DFT results

compound & symmetry & functional & remark & result \\
\hline
MgMnCl4 & P2/m & r²SCAN+U & - & maximum magnetic moment on an individual atom 4.50 μB; μ_0M 0.00 T; ferromagnetic stabilization energy relative to the lowest competing magnetic order -1 meV per magnetic atom \\
Ba2TiReO6 & P4/mmm & r2SCAN & - & ρ 7.77 g/cm³; energy above the convex hull of competing phases -3 meV/atom; cohesive energy of the solid 6.21 eV/atom \\
monoclinic SrMo2O7 & C2, no. 5 & r2SCAN & - & shear modulus 10.1 GPa; Young's modulus 27 GPa \\
orthorhombic aluminum phosphide & Aem2, no. 39 & r2SCAN & - & volume 21.8 A^3/atom \\
rhombohedral KMg2Cd2P3 & R-3m, no. 166 & r²SCAN+rVV10 & - & ΔE_f -0.56 eV/atom \\
tetragonal Y2Th6C & I4/mmm, no. 139 & r²SCAN+rVV10 & - & shear modulus 18 GPa; Young's modulus 48 GPa \\
VNiB2 & Pnma & r2SCAN & - & volume 8.6 A^3/atom \\
FrFeF3 & C2221 & r²SCAN+U & - & net spin moment 0.00 μB/atom \\
rhombohedral AgCuF6 & R-3, no. 148 & r²SCAN+rVV10 & - & net spin moment 0.00 μB/atom \\
hexagonal LiCeSn & P63mc, no. 186 & r2SCAN & - & ρ 5.58 g/cm³; energy above the convex hull of competing phases -53 meV/atom; cohesive energy of the solid 3.64 eV/atom; Fermi-level density of states 0.10 per eV per atom \\
monoclinic CoFeVO5 & C2/m, no. 12 & r²SCAN+U & - & ρ 3.94 g/cm³; energy above the convex hull of competing phases 38 meV/atom \\
cubic lanthanum diiodide & F-43m, no. 216 & r²SCAN+rVV10 & the magnetic order is undecided & maximum magnetic moment on an individual atom 0.18 μB; μ_0M 0.04 T; modulus of the electron spin polarization P(E_F) 39 %; ferromagnetic stabilization energy relative to the lowest competing magnetic order 7 meV per magnetic atom \\